DFT results

Q: What does DFT-r2SCAN give for titanium palladium antimonide (Ti3Pd4Sb4) in Pm?
A: The plasma frequency is 1.29 eV, the root-mean-square Fermi velocity is 2.10 ×10⁵ m/s, the interconnect figure of merit ρλ is 64.0 ×10⁻¹⁶ Ω m², the minimum plasma energy ħω_p is 1.11 eV, the plasma frequency along the direction where it is highest is 1.46 eV and the best-axis ρλ is 55.4 ×10⁻¹⁶ Ω m².

Q: What does r2SCAN+rVV10 give for magnesium indium telluride (MgInTe2) in R-3m?
A: The plasma frequency is 3.95 eV, the root-mean-square Fermi velocity is 8.12 ×10⁵ m/s, the interconnect figure of merit ρλ is 25.9 ×10⁻¹⁶ Ω m², the minimum plasma energy ħω_p is 3.88 eV, the plasma frequency along the direction where it is highest is 4.09 eV and the best-axis ρλ is 24.0 ×10⁻¹⁶ Ω m².

Q: What does r2SCAN+rVV10 give for Ag4SiTe5 in I4?
A: The plasma frequency is 3.65 eV, the root-mean-square Fermi velocity is 6.17 ×10⁵ m/s, the interconnect figure of merit ρλ is 23.6 ×10⁻¹⁶ Ω m², the minimum plasma energy ħω_p is 3.31 eV, the plasma frequency along the direction where it is highest is 4.25 eV and the best-axis ρλ is 18.3 ×10⁻¹⁶ Ω m².

Q: What does DFT-r2SCAN give for palladium tin antimonide (Pd2SnSb) in Pbcm?
A: The plasma frequency is 5.55 eV, the root-mean-square Fermi velocity is 8.12 ×10⁵ m/s, the interconnect figure of merit ρλ is 13.9 ×10⁻¹⁶ Ω m², the minimum plasma energy ħω_p is 5.34 eV, the plasma frequency along the direction where it is highest is 5.72 eV and the best-axis ρλ is 13.0 ×10⁻¹⁶ Ω m².

Q: What does DFT-r2SCAN give for the Fe-Co-Ir compound Fe3Co2Ir3 in Pmmm?
A: The plasma frequency is 4.94 eV, the root-mean-square Fermi velocity is 4.63 ×10⁵ m/s, the interconnect figure of merit ρλ is 10.8 ×10⁻¹⁶ Ω m², the minimum plasma energy ħω_p is 4.61 eV, the plasma frequency along the direction where it is highest is 5.27 eV and the best-axis ρλ is 9.42 ×10⁻¹⁶ Ω m².

Task: estimate the DFT-r2SCAN result for scandium vanadium germanide (ScVGe) in P4/nmm.
Answer: plasma frequency 3.30 eV, root-mean-square Fermi velocity 3.87 ×10⁵ m/s, interconnect figure of merit ρλ 18.4 ×10⁻¹⁶ Ω m², minimum plasma energy ħω_p 2.31 eV, plasma frequency along the direction where it is highest 3.70 eV and best-axis ρλ 15.1 ×10⁻¹⁶ Ω m²

Task: estimate the DFT-r2SCAN result for the Mn-Ru-Rh compound Mn6RuRh in P4/mmm.
Answer: plasma frequency 3.83 eV, root-mean-square Fermi velocity 4.21 ×10⁵ m/s, interconnect figure of merit ρλ 15.2 ×10⁻¹⁶ Ω m², minimum plasma energy ħω_p 3.10 eV, plasma frequency along the direction where it is highest 4.99 eV and best-axis ρλ 9.30 ×10⁻¹⁶ Ω m²

Task: estimate the DFT-r2SCAN result for CaYRu4 in F-43m.
Answer: plasma frequency 5.20 eV, root-mean-square Fermi velocity 4.51 ×10⁵ m/s, interconnect figure of merit ρλ 8.88 ×10⁻¹⁶ Ω m² and degree of transport spin polarisation -2 %

Task: estimate the DFT-r2SCAN result for LaSb2O6 in P-31m.
Answer: plasma frequency 1.92 eV, root-mean-square Fermi velocity 2.92 ×10⁵ m/s, interconnect figure of merit ρλ 40.3 ×10⁻¹⁶ Ω m², minimum plasma energy ħω_p 0.18 eV, plasma frequency along the direction where it is highest 2.34 eV and best-axis ρλ 27.0 ×10⁻¹⁶ Ω m²

Task: estimate the DFT-r2SCAN result for the Ba-Mg-Al compound Ba3Mg2Al7 in R-3m.
Answer: plasma frequency 4.20 eV, root-mean-square Fermi velocity 6.49 ×10⁵ m/s, interconnect figure of merit ρλ 18.7 ×10⁻¹⁶ Ω m², minimum plasma energy ħω_p 3.82 eV, plasma frequency along the direction where it is highest 4.38 eV and best-axis ρλ 16.8 ×10⁻¹⁶ Ω m²

Task: estimate the DFT-r2SCAN result for the La-Mg-Pd-Ag compound La2Mg4PdAg in Amm2.
Answer: plasma frequency 3.15 eV, root-mean-square Fermi velocity 4.36 ×10⁵ m/s, interconnect figure of merit ρλ 23.0 ×10⁻¹⁶ Ω m², minimum plasma energy ħω_p 2.57 eV, plasma frequency along the direction where it is highest 3.98 eV and best-axis ρλ 15.0 ×10⁻¹⁶ Ω m²

Q: What does DFT-r2SCAN give for Hf2TiNiPd3As4 in Pm?
A: The plasma frequency is 0.82 eV, the root-mean-square Fermi velocity is 1.98 ×10⁵ m/s, the interconnect figure of merit ρλ is 157 ×10⁻¹⁶ Ω m², the minimum plasma energy ħω_p is 0.44 eV, the plasma frequency along the direction where it is highest is 1.10 eV and the best-axis ρλ is 85.3 ×10⁻¹⁶ Ω m².